Simulation summary

Formula & Space group & Case & Theory & Result & measured \\
\hline
orthorhombic bismuth nickelate & Pnma, orthorhombic & +1% biaxial strain in the (001) plane & LDA & lattice parameter along the a axis 5.482 angstrom; lattice parameter b 7.525 angstrom; c 5.220 angstrom; calculated density 9.738 g/cc; mean distance to the closest neighbouring atom 2.007 angstrom; minimum first-shell coordination distance d_min of Bi 2.298 angstrom & - \\
La2VCrO6 & P4/mmm & - & PBE & lattice parameter along the a axis 3.893 angstrom; c 7.869 angstrom; calculated density 6.637 g/cc; mean distance to the closest neighbouring atom 2.107 angstrom & - \\
Se5 Sn1 Te3 W3 & Pm, monoclinic & - & PBE+D3(BJ) & lattice parameter along the a axis 6.257 angstrom; lattice parameter b 3.441 angstrom; c 12.90 angstrom; calculated density 8.659 g/cc; mean distance to the closest neighbouring atom 2.604 angstrom; lattice parameter β (conventional cell) 90.01 deg & - \\
magnesium germanium nitride & P3m1, trigonal & - & PBE & lattice parameter along the a axis 3.243 angstrom; c 5.406 angstrom; calculated density 4.213 g/cc; mean distance to the closest neighbouring atom 1.892 angstrom & MgGeN2 (Pna21): density = 4.41 g/cm³ (X-ray density, X-ray powder diffraction) \\
Al1 B1 In2 N4 & Pm, monoclinic & - & r²SCAN & lattice parameter along the a axis 4.440 angstrom; lattice parameter b 3.155 angstrom; c 6.495 angstrom; calculated density 5.903 g/cc; mean distance to the closest neighbouring atom 1.800 angstrom; lattice parameter β (conventional cell) 90.04 deg & - \\
C3 Ge1 Pb3 Sn1 & Pmm2, orthorhombic & -1.5% uniaxial strain along [100] & r²SCAN & lattice parameter along the a axis 3.731 angstrom; lattice parameter b 7.943 angstrom; c 5.554 angstrom; calculated density 8.565 g/cc; mean distance to the closest neighbouring atom 2.327 angstrom; minimum first-shell coordination distance d_min of Sn 2.228 angstrom & - \\
CuSbBr4 & P2/m & at 2 GPa & LDA & lattice parameter along the a axis 6.038 angstrom; lattice parameter b 3.799 angstrom; c 6.542 angstrom; calculated density 5.595 g/cc; mean distance to the closest neighbouring atom 2.575 angstrom; minimum first-shell coordination distance d_min of Cu 2.516 angstrom & - \\
La2 Pd2 Sn1 Zn1 & Pc, monoclinic & -2.4% biaxial strain in the (100) plane & PBEsol & lattice parameter along the a axis 6.156 angstrom; lattice parameter b 5.725 angstrom; c 8.398 angstrom; calculated density 8.281 g/cc; mean distance to the closest neighbouring atom 2.675 angstrom; minimum first-shell coordination distance d_min of La 2.891 angstrom & - \\
C4 Nb1 Ti3 & P4̄3m, cubic & - & LDA & lattice parameter along the a axis 4.677 angstrom; calculated density 4.618 g/cc; mean distance to the closest neighbouring atom 2.023 angstrom; minimum first-shell coordination distance d_min of Ti 2.021 angstrom; largest Ti–ligand distance in the first coordination shell 2.021 angstrom & - \\
F5 Ni1 Sc1 & Cmcm, orthorhombic & - & PBE+U & lattice parameter along the a axis 3.819 angstrom; lattice parameter b 10.29 angstrom; c 10.08 angstrom & - \\
ordered Al₀.₂₅In₀.₇₅P & P4̄3m, cubic & - & PBEsol & lattice parameter along the a axis 5.770 angstrom; calculated density 4.281 g/cc; mean distance to the closest neighbouring atom 2.445 angstrom & - \\
SnSi5C6 & P3m1 & -2% uniaxial strain along [0001] & PBE & lattice parameter along the a axis 3.184 angstrom; c 15.36 angstrom; calculated density 4.077 g/cc; mean distance to the closest neighbouring atom 1.887 angstrom; minimum first-shell coordination distance d_min of Sn 2.048 angstrom; largest Sn–ligand distance in the first coordination shell 2.176 angstrom & - \\
lithium hydride & Fm3̄m, cubic & -0.8% uniaxial strain along [111] & PBEsol & lattice parameter along the a axis 3.964 angstrom; calculated density 0.848 g/cc; mean distance to the closest neighbouring atom 1.982 angstrom; minimum first-shell coordination distance d_min of H 1.982 angstrom; largest H–ligand distance in the first coordination shell 1.982 angstrom; mean ε_trans 0.047 % & unstrained LiH (Fm-3m): a = 4.1 Å, density = 0.77 g/cm³ (293 K, approximate) \\
Al2 Hf1 O6 Sr1 & R32, rhombohedral & at 4.5 GPa & PBEsol & lattice parameter along the a axis 5.218 angstrom; c 12.60 angstrom; calculated density 6.975 g/cc; mean distance to the closest neighbouring atom 1.939 angstrom; minimum first-shell coordination distance d_min of O 1.841 angstrom; largest O–ligand distance in the first coordination shell 2.047 angstrom & - \\
ScCdInO4 & Imma & +1.5% uniaxial strain along [100] & PBE & lattice parameter along the a axis 6.570 angstrom; lattice parameter b 6.540 angstrom; c 9.165 angstrom; calculated density 5.670 g/cc; mean distance to the closest neighbouring atom 2.171 angstrom; minimum first-shell coordination distance d_min of In 2.206 angstrom & - \\
ordered Mg₀.₂₅Zn₀.₇₅O & P3m1, trigonal & -3% uniaxial strain along [0001] & PBE & lattice parameter along the a axis 3.324 angstrom; c 10.20 angstrom; calculated density 4.837 g/cc; mean distance to the closest neighbouring atom 1.994 angstrom; minimum first-shell coordination distance d_min of O 1.984 angstrom; largest O–ligand distance in the first coordination shell 2.014 angstrom & - \\